An F atom (bonded to H, and to Hf of the surface; donating an H bond to F) of intact adsorbed HF on fluorinated monoclinic HfO2(-111), with 18.3 F per nm² (coverage 0.76 per nm²) was studied in PBEsol ΔSCF on r²SCAN+rVV10 geometries (remark: its lab check passed, but had no case like this; the surface is metastable, as it has a lower form; a bond of the surface opens), where its binding energy E$_b$ of the fluorine 1s level with respect to the vacuum level of the surface without adsorbates (calibrated to one measured line) equals 693.50 eV.
Within r²SCAN+rVV10, the band of the Hf-Cl stretch of Cl bonded to Hf (2 modes per cell) at the reacting site after the step O-HfCl3* + H2Se → O-HfCl2(SeH)* + HCl (earlier: HfCl4 binds at O-H and loses Cl as HCl) on α-cristobalite SiO$_2$(101) surface with 4.9 single silanol groups per nm² (lateral cell size 1.6 nm²) (remark: such values missed their lab check in r2SCAN+rVV10; the product may have lower forms; less sure, as it couples to atoms that were held) is found to have an intensity-weighted band centre (harmonic) of 359 1/cm and a harmonic frequency of the deuterated isotopologue (D replacing H) of 358 1/cm.
Within rev-vdW-DF2, the reaction H2O* + O* → 2 OH* on Al/Co-terminated CoAl(110) precovered with 6.6 AlCl per nm² (simulation cell of 0.91 nm² in the surface plane) is found to have an O-H bond length in the transition state (breaking bond) of 1.28 Å, a length of the forming H-O bond in the transition state of 1.21 Å, a ν$_{imag}$ of the transition state (magnitude, slab frozen) of 932 1/cm, a net Bader charge of the adsorbate at the transition state of -1.63 e and a ZPE correction to the forward barrier of -0.11 eV.
An O atom (bonded to 2 Hf at 2.12 to 2.23 Å and 2 Zr at 2.20 to 2.33 Å; 3.2 Å from the defect's centre; 4.0 Å into the orthorhombic Hf0.5Zr0.5O2 from the electrode's outer plane that the polarization points towards) at interstitial O (1.9 Å into the orthorhombic Hf0.5Zr0.5O2 from the electrode's outer plane that the polarization points towards) in a stack of orthorhombic Hf0.5Zr0.5O2 between W(001) electrodes with 6.0 more O per nm² was studied in LAK ΔSCF on r²SCAN geometries (remark: atoms' shifts narrowly missed their lab check; one small model of the interface; the stack has a lower, rebuilt form; includes a wider rearrangement of the stack), where its O 1s chemical shift relative to the same atom in the absence of the defect equals -0.55 eV.
Within optB88-vdW//rev-vdW-DF2, SiHCl3 adsorbed on Si-terminated CoSi2(111) precovered with 3.4 acac per nm² (1.49 nm² cell, acac: acetylacetonate) (remark: the same calculation in rev-vdW-DF2 missed its lab check on clean surfaces; the layer rearranges into a lower form than its reference; the layer has a lower arrangement that the search missed) is found to have a surface binding energy of the adsorbate, E$_b$ (negative if bound) of -0.47 eV.
Within r²SCAN+rVV10, Si$_{0.5}$Ge$_{0.5}$(100)-p(2×2) buckled dimers + 8.2 Cl/nm² (adsorbed on the bare surface) (lateral cell area of 1.23 nm²) (remark: a rebuilt layer, which a real surface needn't reach; one random arrangement of the alloy; this method missed its lab check on level shifts) is found to have a valence band maximum of the slab's upper half relative to vacuum of -5.71 eV and a LUMO energy of the top half of the slab with respect to the vacuum level of -4.69 eV.
Within LAK on r²SCAN geometries, an O atom (bonded to 2 In and 2 Zn; 3.40 Å from the defect) at an O vacancy holding one H (charge +1; as H on metal; the missing O was bonded to 2 In and 2 Zn; nearest metals Zn at 1.9 Å, Zn at 2.0 Å, In at 2.2 Å, In at 2.4 Å and Ga at 3.3 Å) in amorphous In-Ga-Zn oxide (In:Ga:Zn = 5:1:3) (remark: such values missed their lab check; a learned potential made the glass) is found to have a nuclear quadrupole coupling constant C_Q of ¹⁷O of 4.03 MHz.
Within PBEsol at r²SCAN's lattice, a nearest-neighbor $\mathrm{Ga_{As}}$–$\mathrm{H_{i}}$ pair in AsGa (Cs geometry, charge q = -1) (remark: the cell may be too small) is found to have a H–Ga separation averaged over 2 neighbours of the defect's hydrogen atom (64-site supercell, single-k-point sampling) of 1.673 Å.
Within optB88-vdW//rev-vdW-DF2, Si$_2$H$_6$* scission to SiH$_3$SiH$_2$* + H* on Si-terminated PtSi (011) (axis convention b < a < c) precovered by 15.8 Si nm⁻² (simulation cell of 1.58 nm² in the surface plane) (remark: the same calculation in rev-vdW-DF2 missed its lab check on clean surfaces' barriers; the search may have missed a lower arrangement of the layer) is found to have an E$_{TS}$ − E$_{IS}$, with the adsorbed reactant as initial state of 0.73 eV and a TS energy vs. gas-phase reactant of 0.23 eV.
Within binary-encounter-Bethe (BEB) theory on G0W0 levels//ωB97X-D3(BJ), gaseous VO(NH2)2 (name: diamidooxovanadium) (remark: not checked against measurements) is found to have an electron-impact total ionization cross section (TICS) at 10 eV of 0.0615 Å², an electron-impact total ionization cross section (TICS) at 12 eV of 0.531 Å², an electron-impact total ionization cross section (TICS) at 15 eV of 1.80 Å², an electron-impact total ionization cross section (TICS) at 20 eV of 4.11 Å², an electron-impact total ionization cross section (TICS) at 30 eV of 7.32 Å² and an electron-impact total ionization cross section (TICS) at 50 eV of 10.2 Å².
Within r²SCAN+rVV10, the reaction OH* + phenol → OPh* + H2O (surface group's replacement) on hydroxylated rutile SnO$_2$(110) with terminal OH at 4.7 nm⁻² and bridging OH at 4.7 nm⁻² (1.29 nm² slab cell) (remark: sensitive to the slab's thickness) is found to have a Bader net atomic charge on the reacting Sn atom, transition state of 2.55 e and a Bader net atomic charge on the reacting H atom, transition state of 0.65 e.
One N2 molecule in silicon-rich hydrogenated amorphous silicon nitride (SiN:H) with 13% H (modelled as Si52N56H16) (at one cell's lowest site, centred 2.09 Å from the nearest atom of the undisturbed glass, closest contact N to H 2.23 Å) was studied in r²SCAN on r²SCAN+rVV10 geometries (remark: not checked against measurements; the glass is a bond-switching model; for the intact gas, which may also react with the glass), where its E(host + dissolved gas) − E(host) − E(free gas) equals 0.57 eV.
P63mc ZnO containing 2.6×10²¹ cm⁻³ of As_Zn substitutional defects (6.25% of Zn sites) (periodic array of neutral dopants, undoped r2SCAN lattice, site symmetry m, no SOC) was studied in TASK on r²SCAN geometries (remark: not checked against measurements), where its shift of the valence band maximum on doping, referenced to the host atomic cores equals -0.011 eV, its VBM spectral weight equals 66 %, its projection of the VBM state onto As equals 0.1 %, its energy shift of the bottom of the conduction band on doping, with the cores of the host atoms lined up equals 0.350 eV, its Bloch spectral weight of the CB edge equals 80 % and its As share of the CB edge equals 6.0 %.
The etch step *TiBr2 + HBr(g) → *TiBr2-Br + H (on 1 O), where Br is shared with Ti (HBr splitting its H-Br bond; once the site has reacted with 2 HBr) on bare anatase TiO$_2$ (001) slab (lateral cell area of 1.28 nm²) was studied in r²SCAN+rVV10 (remark: the reference surface relaxed to a lower form; the surface is metastable, as it has a lower form), where its QTAIM charge of the reacting O atom in the transition state equals -1.23 e, its QTAIM charge of the reacting Ti atom in the transition state equals 2.19 e, its QTAIM charge of the reacting Br atom in the transition state equals -0.45 e and its QTAIM charge of the reacting H atom in the transition state equals 0.39 e.
Within hybrid DFT (HSE06), aluminum replacing a dangling-bond carbon atom back-bonded to three silicon atoms close to the interface of SiO$_2$ with the polar surfaces of 4H-SiC (0.9 Å inside 4H-SiC from interface 2, SiO$_2$/4H-SiC on the (000$\bar{1}$) C face) (remark: one site in one model; its depth differs with its charge; this method missed its lab check) is found to have a one third of the trace of the 29Si hyperfine tensor A, atom with the most spin, charge state +1 of -466.1 MHz.
Within RPA@r²SCAN on r²SCAN+rVV10 geometries, zinc blende ZnS (at zero stress) (remark: not checked against measurements) is found to have a total energy relative to the wurtzite structure of -2.8 meV per formula unit.
The point defect $\mathrm{Ta_{In}}$ in InN (+2 charge state, 1 × 10²⁰ defects per cm³, excluding scattering by free carriers, isotropic average) was studied in r²SCAN + T-matrix and Boltzmann transport (remark: this method missed its lab check on dopants that give free carriers; the defect's scattering is probably a little low), where its κ$_{lat}$(200 K) equals 103 W/(m K), its κ$_{lat}$(400 K) equals 53.8 W/(m K) and its κ$_{lat}$(600 K) equals 36.4 W/(m K).
Within LC-ωPBE-D3(BJ)/SMD//B3LYP-D4 with no outer waters, the aqueous equilibrium [Ce(C$_3$H$_2$O$_4$)$_2$(H$_2$O)$_4$]⁻ + C$_3$H$_2$O$_4$²⁻ ⇌ [Ce(C$_3$H$_2$O$_4$)$_3$(H$_2$O)$_2$]³⁻ + 2 H$_2$O (ligand, in any protonation state: malonate) (remark: the same calculation in ωB97M-V/SMD missed its lab check; the method's mean absolute error on like measurements is 10.4 log units) is found to have a log₁₀ K$_{bind}$ (25 °C) of 6.3.
Within rev-vdW-DF2, CH3CHO adsorbed on Ir(100) (remark: this method missed its lab check; some starts fell apart, so it may be short-lived) is found to have a surface binding energy of the adsorbate, E$_b$ (negative if bound) of -1.17 eV and a formation energy referenced to gas-phase CH$_4$, H$_2$O and H$_2$ of 1.38 eV.
Within hybrid DFT (HSE06), a nearest-neighbor $\mathrm{S_{N}}$–$\mathrm{N_{i}}$ pair in AlN (ground-state configuration in each charge state) (remark: the pair may not be bound; not checked against measurements) is found to have a minimum eigenvalue of the elastic dipole tensor P(q = +1), electron chemical potential at the VBM (positive for a defect that expands the host) of 17.8 eV, an intermediate principal value of the force dipole tensor (elastic dipole, positive for dilation of the crystal) in the +1 charge state, E$_F$ at the valence band top of 24.7 eV and a P$_1$ in the +1 charge state for E$_F$ = E$_v$ (elastic dipole principal values ordered P$_1$ ≥ P$_2$ ≥ P$_3$, positive for dilatation of the crystal) of 28.0 eV.
an individual H atom on a defect-free, free-standing trigonal prismatic (1H) MoS$_2$ monolayer was studied in transition-state theory on rev-vdW-DF2 on r²SCAN+rVV10 geometries (remark: not checked against measurements; the atom probably desorbs more easily than it passes; rough, by a factor of ten or more; no tunnelling), where its decadic logarithm of the rate coefficient in s⁻¹ for surmounting the through-sheet barrier from the landing site at 25 °C equals -1.6 and its decadic logarithm of the rate coefficient in s⁻¹ for surmounting the through-sheet barrier from the landing site at 400 °C equals 6.6.
Within LDA on r²SCAN+rVV10 geometries, a freestanding Hf$_{0.5}$Zr$_{0.5}$O$_2$ membrane with (001) faces and 6 cation layers, derived from the antipolar orthorhombic Pbca polymorph (indexed with a 10.0 × 5.2 × 5.1 Å unit cell, Hf and Zr alternating plane by plane, unpassivated faces, 2 La at Hf sites plus 1 vacant O site per 53 Å² cell, dopants in the outermost cation layer) (remark: not checked against measurements) is found to have a solution energy (hexagonal La$_2$O$_3$ consumed, monoclinic HfO$_2$ formed) of -0.935 eV per La and an E$_{vac}$ offset change vs. undoped film (dopant-side face − far face) of -1.32 eV.
Within DFT (r2SCAN), Si-site Zr at a perfect (undissociated) screw dislocation in Si (Fd$\bar{3}$m) (Burgers vector 1/2⟨110⟩, line along ⟨110⟩, core structure: glide set, reconstructed with a double period, one defect per 15.4 Å of line) is found to have a d$_{NN}$(Zr) at the dislocation core, q = 0 of 2.55 Å, a Löwdin atomic charge of Zr at the dislocation core (defect charge state 0) of 0.54 e, a lowest-energy site to core center distance (q = 0) of 1.0 Å and an excess Voronoi volume, in the undecorated dislocation core, of the lowest-energy site for defect charge 0 of 4.5 %.
Within DD-r²SCAN, a nearest-neighbor $\mathrm{F_{O}}$–$\mathrm{V_{O}}$ pair in bromellite (BeO) (ground-state configuration in each charge state) (remark: not checked against measurements) is found to have a relaxation volume in charge state +1 with the Fermi level at the valence band maximum of 0.1 Å3, a relaxation volume of the defect with charge +1, electron chemical potential at the CBM of 8.3 Å3, a biaxial strain coefficient of the formation energy ((001) plane, tensile strain positive) in charge state +1, Fermi energy at the valence-band maximum of 68 meV/%, a lowest slope of formation energy vs. tensile strain among defect orientations, uniaxial stress along [100], charge +1, Fermi level at the valence band maximum of 18 meV/% and a formation energy change per unit tensile strain under [100] uniaxial stress, highest value over orientations, q = +1, E$_F$ at the valence band maximum of 29 meV/%.
Within RPBE//rev-vdW-DF2, H adsorbed on the Si-terminated (112) surface of tetragonal MoSi$_2$ with 7.3 preadsorbed O atoms per nm² (simulation cell of 1.24 nm² in the surface plane) (remark: the same calculation in rev-vdW-DF2 missed its lab check on clean surfaces; the surface itself rearranges; the layer rearranges into a lower form than its reference; may include a further rebuilding of the surface) is found to have an E$_f$ [reference species: H$_2$(g)] of 0.23 eV and a change in adsorption energy relative to the clean surface (positive = weaker binding) of 0.70 eV.
gaseous As(SiH3)3 (name: tris(silyl)arsine) was studied in G0W0@ωB97X-D3(BJ)//ωB97X-D3(BJ) (remark: not checked against measurements), where its electron binding energy of occupied level 8, numbered downward from the highest with degenerate levels taken together equals 20.4 eV.
Within B2GP-PLYP-D3(BJ)//ωB97X-D3(BJ), the gas-phase ion-pair formation e⁻ + ScH(iPr)2 → ScH(iPr)⁺ + iPr⁻ + e⁻ (remark: not checked against measurements) is found to have a thermodynamic threshold (T = 0 K) of 8.67 eV.
The etch step *Al + *OH + HF(g) + H2O(g) → *Al-F + H2O(g) + H2O(g) (HF turning OH into H2O, with H2O as the proton's relay) on α-Al$_2$O$_3$(1$\bar{1}$02) hydroxylated to 4.1 terminal OH and 4.1 bridging OH per nm² (periodic slab with a lateral area of 1.22 nm²) was studied in r²SCAN+rVV10, where its length of the newly formed Al–F bond in the product equals 1.73 Å.
Within r²SCAN+rVV10, one Cl2 molecule in GeSe$_2$ (amorphous) (at rest in the deepest energy well of a single cell, centered 3.47 Å from the closest atom of the undisturbed matrix, with a closest contact of 2.85 Å between Cl and Se) (remark: a learned potential made the glass; for the intact gas, which may also react with the glass) is found to have a highest harmonic normal-mode frequency of the gas species with the glass network fixed of 370 1/cm, a 2nd highest harmonic frequency from the guest-only partial Hessian of 140 1/cm, a 3rd highest harmonic normal-mode frequency of the gas species with the glass network fixed of 120 1/cm, a guest harm. vib. freq. (4th highest, glass fixed) of 90 1/cm, a guest harm. vib. freq. (5th highest, glass fixed) of 70 1/cm and a guest harm. vib. freq. (6th highest, glass fixed) of 50 1/cm.
Within r²SCAN-D4//ωB97X-D3(BJ), the formation of RhH(CH$_2$CHCH$_2$)(GeH$_3$)(CO)$_2$ from Rh(CH$_2$CHCH$_2$)(CO)$_2$ and GeH$_4$ by gas-phase oxidative addition (remark: the same calculation in ωB97M-V missed its lab check on activation energies; part of the path wasn't followed, so the barrier may be higher) is found to have an enthalpy of activation at 298 K measured from the separated reactants along the singlet path of 1.2 kJ/mol.
A nearest-neighbor $\mathrm{V_{Ga}}$–$\mathrm{H_{i}}$ pair in beta-Ga$_2$O$_3$ (C2/m) (on Ga bonded to 4 O at 1.84 Å on average, magnetization 1 μB per cell at charge -1 and 0 μB per cell at charge -2, not the lowest-energy form at charge -1) was studied in hybrid DFT (HSE06) (remark: such energies were too low in their lab check), where its classical (Franck-Condon) emission energy for radiative electron capture at charge -1 equals 1.32 eV and its E$_{abs}$ for electron photoemission to the conduction band from q = -2 (vertical) equals 3.77 eV.
An In atom (bonded to 5 O; 2.92 Å from the defect) at interstitial H (charge -1; as a hydroxyl; nearest metals Zn at 2.4 Å, Zn at 2.5 Å, In at 2.7 Å, In at 2.9 Å and In at 3.0 Å) in amorphous In-Ga-Zn oxide (In:Ga:Zn = 2:1:2) was studied in LAK on r²SCAN geometries (remark: such values missed their lab check, which had only other elements; a learned potential made the glass; it may ionize in a larger cell; metals trap two of the electrons, and in HSE06 such forms are almost never as stable as charge +1; includes a lasting rearrangement of the glass), where its ¹¹⁵In nuclear quadrupole coupling constant (C_Q) equals 281 MHz.